Calculated properties

compound, symmetry, system, method, remark, result
Si-I, -, "substitutional sulfur atom paired with a chlorine interstitial defect, net magnetization 0 μB (q = +1), 1 μB (q = 0)", hybrid DFT (HSE06), it has rearranged away from the named sites; one vibration describes it poorly; such values missed their lab check, "Huang Rhys factor (charge +1, from the geometry of charge 0) 20; effective phonon energy (charge +1, along the +1/0 configuration coordinate) 22 meV; effective phonon energy (charge 0, along the +1/0 configuration coordinate) 12 meV; emission width at 0 K (hole capture at charge 0) 0.05 eV"
α-quartz SiO2, P3221, "interstitial Pt, net spin 0 μB at charge 0 and 1 μB at charge -1", hybrid DFT (HSE06), one charge is never the lowest (negative U); one vibration describes it poorly; such values missed their lab check, "Huang Rhys factor (charge 0, from the geometry of charge -1) 120; effective phonon energy (charge 0, along the 0/-1 configuration coordinate) 14 meV; effective phonon energy (charge -1, along the 0/-1 configuration coordinate) 12 meV; emission width at 0 K (hole capture at charge -1) 0.53 eV"
beta-Si3N4, -, "silver interstitial defect, net magnetization 0 μB (q = -1), 1 μB (q = -2)", HISS, one charge is never the lowest (negative U); one vibration describes it poorly; such values missed their lab check, "Huang Rhys factor (charge -1, from the geometry of charge -2) 37; effective phonon energy (charge -1, along the -1/-2 configuration coordinate) 40 meV; effective phonon energy (charge -2, along the -1/-2 configuration coordinate) 45 meV; emission width at 0 K (hole capture at charge -2) 0.43 eV"
α-GaN, -, "rhodium interstitial defect, net magnetization 2 μB (q = +1), 1 μB (q = 0)", DD-r2SCAN, one vibration describes it poorly; from an extrapolated curve; such values missed their lab check, "Huang Rhys factor (charge 0, from the geometry of charge +1) 91"
β-Ga2O3, C2/m, "interstitial C, net spin 0 μB at charge 0 and 1 μB at charge -1, in a metastable form at charge 0", HISS, a lower electronic state was found; one vibration describes it poorly; such values missed their lab check, "Huang Rhys factor (charge 0, from the geometry of charge -1) 37; effective phonon energy (charge 0, along the 0/-1 configuration coordinate) 52 meV; effective phonon energy (charge -1, along the 0/-1 configuration coordinate) 62 meV"
A-La2O3, -, "lanthanum-site manganese, net magnetization 4 μB (q = 0), 5 μB (q = -1)", HISS, a lower electronic state was found; one vibration describes it poorly; such values missed their lab check, "Huang Rhys factor (charge 0, from the geometry of charge -1) 51; effective phonon energy (charge 0, along the 0/-1 configuration coordinate) 37 meV; Huang Rhys factor (charge -1, from the geometry of charge 0) 99; effective phonon energy (charge -1, along the 0/-1 configuration coordinate) 26 meV"
α-Al2O3, R-3c, "Ru on Al's site, net spin 2 μB at charge -3 and 1 μB at charge -4, in a metastable form at charge -3", HISS, one charge is never the lowest (negative U); a lower electronic state was found; an unsure charge correction; one vibration describes it poorly; such values missed their lab check, "Huang Rhys factor (charge -3, from the geometry of charge -4) 73; effective phonon energy (charge -3, along the -3/-4 configuration coordinate) 41 meV; Huang Rhys factor (charge -4, from the geometry of charge -3) 43; effective phonon energy (charge -4, along the -3/-4 configuration coordinate) 50 meV; emission width at 0 K (hole capture at charge -4) 0.56 eV"
monoclinic ZrO2, P21/c, "Ru on Zr's site, net spin 0 μB at charge -2 and 1 μB at charge -3", DFT (r2SCAN), a lower electronic state was found; one charge is never the lowest (negative U); one vibration describes it poorly; one charge would lose its carrier to a band; from an extrapolated curve; such values missed their lab check, "Huang Rhys factor (charge -3, from the geometry of charge -2) 77"
monoclinic HfO2, -, "native oxygen interstitial, net magnetization 0 μB (q = 0), 1 μB (q = -1)", hybrid DFT (HSE06), a lower electronic state was found; one charge is never the lowest (negative U); one vibration describes it poorly; such values missed their lab check, "Huang Rhys factor (charge 0, from the geometry of charge -1) 78; effective phonon energy (charge 0, along the 0/-1 configuration coordinate) 35 meV; effective phonon energy (charge -1, along the 0/-1 configuration coordinate) 26 meV"
InGaZnO4, P2/m, "Se on O's site, with its cations ordered, on the O site with 2 Ga + 2 Zn neighbours at a mean 2.03 Å, net spin 0 μB at charge +2 and 1 μB at charge +1", DD-r2SCAN, one charge is never the lowest (negative U); one vibration describes it poorly; from an extrapolated curve; such values missed their lab check, "Huang Rhys factor (charge +1, from the geometry of charge +2) 130"
B1 MgO, -, "oxygen-site sulfur, net magnetization 0 μB (q = +4), 1 μB (q = +3)", hybrid DFT (HSE06), one charge is never the lowest (negative U); an unsure charge correction; one vibration describes it poorly; from an extrapolated curve; such values missed their lab check, "Huang Rhys factor (charge +4, from the geometry of charge +3) 69"
sinoite (Si2N2O), -, "silicon-site tin, net magnetization 1 μB (q = -1), 0 μB (q = -2)", HISS, one charge is never the lowest (negative U); one vibration describes it poorly; such values missed their lab check, "Huang Rhys factor (charge -1, from the geometry of charge -2) 70; effective phonon energy (charge -1, along the -1/-2 configuration coordinate) 30 meV; Huang Rhys factor (charge -2, from the geometry of charge -1) 39; effective phonon energy (charge -2, along the -1/-2 configuration coordinate) 48 meV; emission width at 0 K (hole capture at charge -2) 0.59 eV"